DFT results

wet-etch reaction in which liquid water breaks the Si-Si bond of silicon modeled as a Si(OH)3-SiH2F cluster, 3 further explicit waters, in pure water, associative path / ωB97M-V/SMD//B3LYP-D4 (remark: this method missed its lab check) / electronic energy of the reactant complex relative to the separated reactants: -47.8 kJ/mol / electronic energy of the first transition state relative to the separated reactants (Si-O forms): -9.2 kJ/mol / electronic energy of the first intermediate relative to the separated reactants (adduct): -11.2 kJ/mol / electronic energy of the second transition state relative to the separated reactants (Si-Si breaks and H transfer): 35.6 kJ/mol / electronic energy of the second intermediate relative to the separated reactants (with the bond broken and a new group on the center): 16.1 kJ/mol / electronic energy of the third transition state relative to the separated reactants (3 H transfers): 24.5 kJ/mol
Ta–O bond-breaking step in the wet etching of Ta2O5 (modeled by the TaO(OH)2-OTaO(OH)2 cluster) by aqueous HO2⁻ with retention of the etchant's O–O bond, 3 further explicit waters, etchant at 1 mol/L, a path on which the metal first binds the new group / ωB97M-V/SMD//B3LYP-D4 (remark: this method missed its lab check; includes the metal's uptake of water; the metal may hold too few waters; forms with a further bridge, which can be much lower, were left out) / electronic energy of the reactant complex relative to the separated reactants: -200.5 kJ/mol / electronic energy of the first transition state relative to the separated reactants (Ta-O forms): -195.3 kJ/mol / electronic energy of the second intermediate relative to the separated reactants (with the bond whole and a new group other than water on the metal): -234.3 kJ/mol / electronic energy of the third transition state relative to the separated reactants (H transfer): -230.2 kJ/mol